Within DFT-r2SCAN, a neutral Sn vacancy in Zr5Sn4 [P63/mcm] (site 2b at 0 0 0, Sn-rich) is found to have a formation energy of 0.88 eV.
Within r2SCAN+rVV10, the neutral V_{Cd} defect in hexagonal CdS (cadmium sulphide) [P6_3mc] (site 2b at 1/3 2/3 0.25, Cd-rich) is found to have a formation energy of 4.37 eV.
A neutral B vacancy in cubic BAs [F-43m] (B-rich) was studied in DFT-r2SCAN, where its formation energy equals 2.85 eV.
The neutral V_{O} defect in rhombohedral Mo2O3 (molybdenum sesquioxide) [R-3c] (O-rich) was studied in r2SCAN+U, where its formation energy equals 5.31 eV.